Task: estimate the r2SCAN+rVV10 result for dithallium selenide (Tl₂Se) (space group P3̄m1).
Answer: Tl 6s electron count per atom (filled states) 1.7, barycentre of the filled part of the Tl 6s band referenced to the Fermi energy -5.97 eV, Tl 6p electron count per atom (filled states) 1.2, Se 4p electron count per atom (filled states) 4.5 and barycentre of the filled part of the Se 4p band referenced to the Fermi energy -3.08 eV

Q: What does r2SCAN+rVV10 give for Tl3CeY3Se8 (space group R-3m)?
A: The Y 4d electron count per atom (filled states) is 1.8, the Se 4p electron count per atom (filled states) is 4.6 and the occupied Se 4p band center relative to the valence band maximum is -2.31 eV.

Q: What does r2SCAN+rVV10 give for Rb₂LiTiSb₂ (space group Ibam)?
A: The Sb 5p electron count per atom (filled states) is 4.4 and the occupied Sb 5p band center relative to the valence band maximum is -1.62 eV.

Task: estimate the r2SCAN meta-GGA result for Y₄NS₂ (space group R3̄m).
Answer: Y 4d electron count per atom (filled states) 1.8, barycentre of the filled part of the Y 4d band referenced to the Fermi energy -2.73 eV, N 2p electron count per atom (filled states) 4.2, barycentre of the filled part of the N 2p band referenced to the Fermi energy -3.76 eV, S 3p electron count per atom (filled states) 4.7 and barycentre of the filled part of the S 3p band referenced to the Fermi energy -5.11 eV

Task: estimate the r2SCAN meta-GGA result for Li₈Ce₇Ge₁₀ (space group Cmmm).
Answer: Ge 4p electron count per atom (filled states) 3.1 and barycentre of the filled part of the Ge 4p band referenced to the Fermi energy -1.80 eV

Q: What does r2SCAN meta-GGA give for La₂CoCu (space group P2₁/m)?
A: The La 5d electron count per atom (filled states) is 2.4, the barycentre of the filled part of the La 5d band referenced to the Fermi energy is -1.75 eV, the La 4f electron count per atom (filled states) is 0.2, the barycentre of the filled part of the La 4f band referenced to the Fermi energy is -1.36 eV, the Co 3d electron count per atom (filled states) is 7.9 and the barycentre of the filled part of the Co 3d band referenced to the Fermi energy is -1.66 eV.

Q: What does r2SCAN meta-GGA give for MgIn14Bi (space group Amm2)?
A: The In 5s electron count per atom (filled states) is 1.3, the barycentre of the filled part of the In 5s band referenced to the Fermi energy is -4.54 eV, the In 5p electron count per atom (filled states) is 1.7, the barycentre of the filled part of the In 5p band referenced to the Fermi energy is -3.53 eV, the Bi 6s electron count per atom (filled states) is 1.8 and the barycentre of the filled part of the Bi 6s band referenced to the Fermi energy is -10.71 eV.

Task: estimate the r2SCAN meta-GGA result for Sc₂MnFeGe₂ (space group Ibam).
Answer: Ge 4s electron count per atom (filled states) 1.4, barycentre of the filled part of the Ge 4s band referenced to the Fermi energy -9.08 eV, Ge 4p electron count per atom (filled states) 3.5 and barycentre of the filled part of the Ge 4p band referenced to the Fermi energy -2.88 eV

Q: What does r2SCAN meta-GGA give for TiPd14Ag (space group P4/mmm)?
A: The Ti 3d electron count per atom (filled states) is 2.5, the barycentre of the filled part of the Ti 3d band referenced to the Fermi energy is -2.64 eV, the Pd 4d electron count per atom (filled states) is 9.3, the barycentre of the filled part of the Pd 4d band referenced to the Fermi energy is -2.55 eV, the Ag 4d electron count per atom (filled states) is 9.8 and the barycentre of the filled part of the Ag 4d band referenced to the Fermi energy is -4.37 eV.

Q: What does r2SCAN meta-GGA give for ScCo₂Ge₄ (space group Pnma)?
A: The Sc 3d electron count per atom (filled states) is 2.0, the barycentre of the filled part of the Sc 3d band referenced to the Fermi energy is -2.75 eV, the Co 3d electron count per atom (filled states) is 8.0, the barycentre of the filled part of the Co 3d band referenced to the Fermi energy is -1.97 eV, the Ge 4s electron count per atom (filled states) is 1.4 and the barycentre of the filled part of the Ge 4s band referenced to the Fermi energy is -9.13 eV.

Task: estimate the r2SCAN meta-GGA result for Cs2RuO4 (space group Pnma).
Answer: Cs 5p electron count per atom (filled states) 5.9, occupied Cs 5p band center relative to the valence band maximum -8.17 eV, Ru 4d electron count per atom (filled states) 5.5, occupied Ru 4d band center relative to the valence band maximum -5.65 eV, O 2p electron count per atom (filled states) 4.8 and occupied O 2p band center relative to the valence band maximum -3.69 eV

Q: What does r2SCAN meta-GGA give for Eu₃(BO₃)₂ (space group C2/c)?
A: The O 2p electron count per atom (filled states) is 4.8 and the occupied O 2p band center relative to the valence band maximum is -6.57 eV.

Task: estimate the r2SCAN meta-GGA result for PtCu₂Au₈ (space group C2/m).
Answer: Pt 5d electron count per atom (filled states) 9.3, barycentre of the filled part of the Pt 5d band referenced to the Fermi energy -2.48 eV, Cu 3d electron count per atom (filled states) 9.8, barycentre of the filled part of the Cu 3d band referenced to the Fermi energy -2.38 eV, Au 5d electron count per atom (filled states) 9.7 and barycentre of the filled part of the Au 5d band referenced to the Fermi energy -4.47 eV

Q: What does r2SCAN+rVV10 give for C6H4Br5Mo2S4 (space group R-3)?
A: The Mo 4d electron count per atom (filled states) is 5.1, the occupied Mo 4d band center relative to the valence band maximum is -2.92 eV, the C 2p electron count per atom (filled states) is 3.1, the H 1s electron count per atom (filled states) is 0.6, the occupied H 1s band center relative to the valence band maximum is -7.81 eV and the S 3p electron count per atom (filled states) is 3.8.

Task: estimate the r2SCAN meta-GGA result for Cu6As (space group R-3m).
Answer: Cu 3d electron count per atom (filled states) 9.8, barycentre of the filled part of the Cu 3d band referenced to the Fermi energy -3.16 eV, As 4s electron count per atom (filled states) 1.8, barycentre of the filled part of the As 4s band referenced to the Fermi energy -11.77 eV, As 4p electron count per atom (filled states) 4.1 and barycentre of the filled part of the As 4p band referenced to the Fermi energy -4.81 eV

Task: estimate the r2SCAN+U result for gillespite II (BaFeSi₄O₁₀).
Answer: Ba 5p electron count per atom (filled states) 5.9, occupied Ba 5p band center relative to the valence band maximum -11.79 eV, Fe 3d electron count per atom (filled states) 6.1, occupied Fe 3d band center relative to the valence band maximum -3.25 eV, Si 3p electron count per atom (filled states) 0.9 and occupied Si 3p band center relative to the valence band maximum -6.54 eV

Task: estimate the r2SCAN meta-GGA result for Mg₂Au₆Ga (space group P4₂/mnm).
Answer: Au 5d electron count per atom (filled states) 9.8, barycentre of the filled part of the Au 5d band referenced to the Fermi energy -4.92 eV, Ga 4s electron count per atom (filled states) 1.4, barycentre of the filled part of the Ga 4s band referenced to the Fermi energy -7.20 eV, Ga 4p electron count per atom (filled states) 2.8 and barycentre of the filled part of the Ga 4p band referenced to the Fermi energy -4.32 eV

Task: estimate the r2SCAN+U result for Na₂CoGa₂O₆ (space group C2/m).
Answer: Co 3d electron count per atom (filled states) 6.9, occupied Co 3d band center relative to the valence band maximum -3.28 eV, Ga 4s electron count per atom (filled states) 0.5, occupied Ga 4s band center relative to the valence band maximum -5.20 eV, Ga 4p electron count per atom (filled states) 0.7 and occupied Ga 4p band center relative to the valence band maximum -3.42 eV

Q: What does r2SCAN+rVV10 give for Mn₂TeS₆ (space group C2/m)?
A: The Mn 3d electron count per atom (filled states) is 5.3, the occupied Mn 3d band center relative to the valence band maximum is -3.83 eV, the Te 5s electron count per atom (filled states) is 1.9, the occupied Te 5s band center relative to the valence band maximum is -11.76 eV, the Te 5p electron count per atom (filled states) is 3.0 and the S 3p electron count per atom (filled states) is 4.5.

Q: What does r2SCAN meta-GGA give for Sc4Bi2PSe (space group P2/m)?
A: The P 3p electron count per atom (filled states) is 4.2, the barycentre of the filled part of the P 3p band referenced to the Fermi energy is -3.47 eV, the Se 4p electron count per atom (filled states) is 4.8 and the barycentre of the filled part of the Se 4p band referenced to the Fermi energy is -4.96 eV.

Task: estimate the r2SCAN meta-GGA result for Sc3NiPd2Sn3 (space group P-62m).
Answer: Sc 3d electron count per atom (filled states) 1.8, barycentre of the filled part of the Sc 3d band referenced to the Fermi energy -2.32 eV, Ni 3d electron count per atom (filled states) 8.9, barycentre of the filled part of the Ni 3d band referenced to the Fermi energy -2.34 eV, Pd 4d electron count per atom (filled states) 9.3 and barycentre of the filled part of the Pd 4d band referenced to the Fermi energy -3.76 eV

Q: What does r2SCAN+rVV10 give for ThSnCl₆ (space group P3̄1c)?
A: The Th 6d electron count per atom (filled states) is 2.0, the Th 5f electron count per atom (filled states) is 0.6, the occupied Th 5f band center relative to the valence band maximum is -2.24 eV, the Sn 5s electron count per atom (filled states) is 1.9, the occupied Sn 5s band center relative to the valence band maximum is -4.51 eV and the Sn 5p electron count per atom (filled states) is 1.2.

Q: What does r2SCAN meta-GGA give for LaNiIr (space group Imma)?
A: The Ir 5d electron count per atom (filled states) is 8.0 and the barycentre of the filled part of the Ir 5d band referenced to the Fermi energy is -2.80 eV.

Q: What does r2SCAN meta-GGA give for Hf3Zr5N2 (space group Ibam)?
A: The Hf 5d electron count per atom (filled states) is 2.7, the barycentre of the filled part of the Hf 5d band referenced to the Fermi energy is -1.95 eV, the Zr 4d electron count per atom (filled states) is 3.0, the barycentre of the filled part of the Zr 4d band referenced to the Fermi energy is -1.52 eV, the N 2p electron count per atom (filled states) is 4.1 and the barycentre of the filled part of the N 2p band referenced to the Fermi energy is -5.02 eV.

Task: estimate the r2SCAN+U result for BaTbMn₂O₅ (space group P4/nmm).
Answer: O 2p electron count per atom (filled states) 5.1 and barycentre of the filled part of the O 2p band referenced to the Fermi energy -4.08 eV

Task: estimate the r2SCAN meta-GGA result for TaNbRh2 (space group P4/mmm).
Answer: Ta 5d electron count per atom (filled states) 3.8, barycentre of the filled part of the Ta 5d band referenced to the Fermi energy -2.56 eV, Nb 4d electron count per atom (filled states) 4.2, barycentre of the filled part of the Nb 4d band referenced to the Fermi energy -2.54 eV, Rh 4d electron count per atom (filled states) 8.2 and barycentre of the filled part of the Rh 4d band referenced to the Fermi energy -3.07 eV

Task: estimate the r2SCAN+U result for Sr₃LaMn₂W₂O₁₂ (space group P2₁).
Answer: La 5d electron count per atom (filled states) 1.1, occupied La 5d band center relative to the valence band maximum -5.17 eV, La 4f electron count per atom (filled states) 0.2, occupied La 4f band center relative to the valence band maximum -4.09 eV, Mn 3d electron count per atom (filled states) 5.2 and occupied Mn 3d band center relative to the valence band maximum -3.59 eV

Q: What does r2SCAN meta-GGA give for NbAu₈ (space group I4/mmm)?
A: The Nb 4d electron count per atom (filled states) is 4.3, the barycentre of the filled part of the Nb 4d band referenced to the Fermi energy is -2.52 eV, the Au 5d electron count per atom (filled states) is 9.7 and the barycentre of the filled part of the Au 5d band referenced to the Fermi energy is -4.49 eV.

Task: estimate the r2SCAN+U result for Sr4NiCoFe2O12 (space group Cm).
Answer: O 2p electron count per atom (filled states) 5.1 and barycentre of the filled part of the O 2p band referenced to the Fermi energy -2.37 eV

Task: estimate the r2SCAN meta-GGA result for Co₃FeN₄ (space group I4̄2m).
Answer: Co 3d electron count per atom (filled states) 7.4, barycentre of the filled part of the Co 3d band referenced to the Fermi energy -2.86 eV, Fe 3d electron count per atom (filled states) 6.4, barycentre of the filled part of the Fe 3d band referenced to the Fermi energy -3.04 eV, N 2p electron count per atom (filled states) 4.1 and barycentre of the filled part of the N 2p band referenced to the Fermi energy -5.83 eV

Q: What does r2SCAN meta-GGA give for Rb₂UOs₃O₁₂ (space group C2)?
A: The Rb 4p electron count per atom (filled states) is 6.0, the barycentre of the filled part of the Rb 4p band referenced to the Fermi energy is -10.71 eV, the U 6d electron count per atom (filled states) is 1.7, the barycentre of the filled part of the U 6d band referenced to the Fermi energy is -4.81 eV, the U 5f electron count per atom (filled states) is 2.5 and the barycentre of the filled part of the U 5f band referenced to the Fermi energy is -3.05 eV.

Q: What does r2SCAN meta-GGA give for Ca₅YIn₆ (space group Immm)?
A: The Y 4d electron count per atom (filled states) is 2.1, the barycentre of the filled part of the Y 4d band referenced to the Fermi energy is -2.02 eV, the In 5s electron count per atom (filled states) is 1.5, the barycentre of the filled part of the In 5s band referenced to the Fermi energy is -5.41 eV, the In 5p electron count per atom (filled states) is 2.6 and the barycentre of the filled part of the In 5p band referenced to the Fermi energy is -1.71 eV.